Simulation summary

According to HSE06, Rb2Pa2USe6 (space group C2/m) has a calculated VBM–CBM gap of 0.0 eV.